Computed values

With r2SCAN+rVV10, against HSE06's band edges, we obtain for N(O) in Lu2O2Se (I4/mmm, #139) a depth of the deepest CTL from the closest band edge of 0.69 eV and an acceptor transition level of the dopant relative to the valence-band maximum of 0.69 eV.

With r2SCAN, against HSE06's band edges, we obtain for Li on Mg's site in Mg2SnSiP4 (I-4) a depth of the deepest CTL from the closest band edge of 0.45 eV and an acceptor transition level of the dopant relative to the valence-band maximum of 0.45 eV.

With r2SCAN+rVV10, against HSE06's band edges, we obtain for Co(i) in MoTe2O7 (P21/c, #14) a depth of the deepest CTL from the closest band edge of 1.58 eV, a donor transition level below the conduction band minimum of 0.97 eV and an acceptor level above the VBM of 3.36 eV.

With r2SCAN+rVV10, against HSE06's band edges, we obtain for Ge(As) in Bi7As9O24 (P1, #1) a depth of the deepest CTL from the closest band edge of 1.64 eV, a donor transition level below the conduction band minimum of 2.06 eV and an acceptor level above the VBM of 1.64 eV.

Calculations on Ca(K) in K3Au3Br8 (C2/c, #15) with r2SCAN+rVV10, against HSE06's band edges yield a depth of the deepest CTL from the closest band edge of 0.36 eV and a dopant donor level below the CBM of 0.46 eV.

With r2SCAN, against HSE06's band edges, we obtain for Al(Ti) in TiGeO4 (Cmmm, #65) a depth of the deepest CTL from the closest band edge of 0.42 eV, an acceptor level above the VBM of 0.42 eV, a classical carrier capture barrier ΔEb of 0.56 eV and a photon energy at the acceptor emission maximum of 1.49 eV.

With a hydrogen-like model (on r2SCAN+rVV10's band mass), we obtain for H(i) in In4Sb3As (P-43m, #215) (remark: a hydrogen-like estimate) a depth of the deepest CTL from the closest band edge of 0.00 eV and a donor transition level below the conduction band minimum of 0.00 eV.

With a hydrogen-like model (on r2SCAN+rVV10's band mass), we obtain for Zn(Ga) in Ag2Ga2Te3Se (C2, #5) (remark: a hydrogen-like estimate) a depth of the deepest CTL from the closest band edge of 0.03 eV and an acceptor transition level of the dopant relative to the valence-band maximum of 0.03 eV.

With r2SCAN+rVV10, against HSE06's band edges, we obtain for P(S) in AgCuGaBS4 (Pc, #7) a depth of the deepest CTL from the closest band edge of 1.04 eV, an acceptor level above the VBM of 1.04 eV and a classical carrier capture barrier ΔEb of 5.57 eV.

With r2SCAN+rVV10, against HSE06's band edges, we obtain for Ge(As) in MgCdSn2As4 (I-4, #82) a depth of the deepest CTL from the closest band edge of 0.26 eV, an acceptor level above the VBM of 0.26 eV, a classical carrier capture barrier ΔEb of 0.45 eV and a photon energy at the acceptor emission maximum of 0.46 eV.

Calculations on Se(Br) in CuAlBr4 (P-42c, #112) with r2SCAN+rVV10, against HSE06's band edges yield a depth of the deepest CTL from the closest band edge of 1.88 eV, an acceptor level above the VBM of 1.88 eV and a classical carrier capture barrier ΔEb of 3.33 eV.

Calculations on N on O's site in Cs3NdO3 (C2/m) with r2SCAN+rVV10, against HSE06's band edges (remark: 4f levels left out) yield a depth of the deepest CTL from the closest band edge of 1.20 eV, a donor transition level below the conduction band minimum of 3.16 eV and an acceptor transition level of the dopant relative to the valence-band maximum of 2.12 eV.

With r2SCAN+rVV10, against HSE06's band edges, we obtain for Cd vacancy in CdInAsTe (Pmn21) a depth of the deepest CTL from the closest band edge of 0.38 eV.

Calculations on H(i) in Ag2Ga2TeSe3 (C2, #5) with r2SCAN+rVV10, against HSE06's band edges yield a depth of the deepest CTL from the closest band edge of 0.37 eV, a donor transition level below the conduction band minimum of 0.37 eV, an acceptor level above the VBM of 1.00 eV and a defect formation energy of interstitial hydrogen in the +1 charge state for EF at the top of the valence band of 0.88 eV.

With r2SCAN, against HSE06's band edges, we obtain for Be(Al) in Cs3RbTlAl3S8 (Cc, #9) a depth of the deepest CTL from the closest band edge of 1.36 eV and an acceptor level above the VBM of 1.38 eV.

Calculations on Be(Al) in MgAl2Te2S2 (C2, #5) with r2SCAN+rVV10, against HSE06's band edges yield a depth of the deepest CTL from the closest band edge of 0.99 eV, an acceptor level above the VBM of 0.99 eV, a classical carrier capture barrier ΔEb of 0.29 eV and a photon energy at the acceptor emission maximum of 0.88 eV.

With r2SCAN, against HSE06's band edges, we obtain for P(S) in Cu2CdSiSe2S2 (C2, #5) a depth of the deepest CTL from the closest band edge of 0.53 eV and an acceptor transition level of the dopant relative to the valence-band maximum of 0.53 eV.

Calculations on H(i) in wurtzite MgTe with r2SCAN+rVV10, against HSE06's band edges yield a depth of the deepest CTL from the closest band edge of 1.50 eV, a donor transition level below the conduction band minimum of 1.87 eV, an acceptor level above the VBM of 1.50 eV and a defect formation energy of interstitial hydrogen in the +1 charge state for EF at the top of the valence band of 0.57 eV.

With r2SCAN, against HSE06's band edges, we obtain for interstitial F in Ta2O5 (Pmmn) a depth of the deepest CTL from the closest band edge of 0.62 eV and an acceptor level above the VBM of 0.62 eV.

With r2SCAN, against HSE06's band edges, we obtain for interstitial Cu in Be3WN4 (Pmn21) a depth of the deepest CTL from the closest band edge of 1.04 eV.

With r2SCAN+rVV10, against HSE06's band edges, we obtain for P(S) in realgar (As4S4) (P21/c, #14) a depth of the deepest CTL from the closest band edge of 1.25 eV, a donor transition level below the conduction band minimum of 1.79 eV, an acceptor level above the VBM of 1.29 eV, a classical carrier capture barrier ΔEb of 1.64 eV and a photon energy at the acceptor emission maximum of 1.10 eV.

Calculations on H(i) in orthorhombic PdS2 (Pbca, #61) with r2SCAN+rVV10, against HSE06's band edges yield a depth of the deepest CTL from the closest band edge of 0.39 eV, a donor transition level below the conduction band minimum of 0.47 eV, an acceptor level above the VBM of 0.39 eV and a defect formation energy of interstitial hydrogen in the +1 charge state for EF at the top of the valence band of 1.07 eV.

Calculations on Na(Sr) in Sr3B2N4 (Fd-3m, #227) with r2SCAN, against HSE06's band edges yield a depth of the deepest CTL from the closest band edge of 0.44 eV and an acceptor transition level of the dopant relative to the valence-band maximum of 0.44 eV.